First-principles data

Ti5ZrN6 (space group P-3m1, trigonal) | r2SCAN | a-axis length 3.041 angstrom | lattice constant c 14.91 angstrom
SiC (space group I-4m2, tetragonal), N on the C site (N_C), +1% biaxial strain in the (001) plane, 1/27 doping | PBEsol | a-axis length 3.113 angstrom | lattice constant c 4.311 angstrom | doped-site bond distance d_avg, averaged over the 4 nearest neighbours 1.922 angstrom | volumetric strain based on volume per atom -0.382 %
GeSb2Te4, free-standing 2D crystal | PBEsol | a-axis length 4.190 angstrom | out-of-plane distance between the outermost atoms 10.91 angstrom
AlGa2As3 (space group Cmc21) | r2SCAN | a-axis length 11.99 angstrom | cell length b 6.922 angstrom | lattice constant c 6.590 angstrom | mass per unit volume 4.749 g/cm3 | mean NN distance 2.452 angstrom | shortest interatomic distance 2.452 angstrom